We ran r2SCAN ΔSCF on r2SCAN+rVV10 geometries on a surface Si atom (bonded to 3 Si, and to I of the adsorbate; 0.5 Å below the adsorbate-free surface's top heavy atom) beside intact adsorbed SiI4 on adsorbate-free Si(100) with buckled Si-Si dimers in a p(2×2) arrangement (coverage 0.85 per nm²) (remark: its lab check passed, but had no case like this; at best metastable, as a reacted form is lower) and found that its Si 2p3/2 binding energy (referenced to the vacuum level of the adsorbate-free surface, calibrated to one measured line) is 104.84 eV, its Si 2p3/2 binding energy shift relative to the substrate peak is 0.59 eV, its initial-state Si 2p3/2 chemical shift referenced to the substrate signal is 0.70 eV and its final-state relaxation term in BE(Si 2p3/2) − BE(substrate Si 2p3/2) is -0.11 eV.